First-principles data

[HSE06 on r²SCAN geometries] In-Ga-Zn oxide (amorphous, 2:3:1 metal atomic ratio), O atom (bonded to 1 In, 1 Ga and 2 Zn; 3.26 Å from the defect) at an O vacancy (charge 0; the missing O was bonded to 1 In, 1 Ga and 1 Zn; nearest metals In at 1.8 Å, Ga at 2.0 Å, Zn at 2.2 Å, In at 3.3 Å and In at 3.5 Å) (remark: such values missed their lab check; a learned potential made the glass; includes a lasting rearrangement of the glass): C_Q (e²qQ/h) of ¹⁷O = -3.05 MHz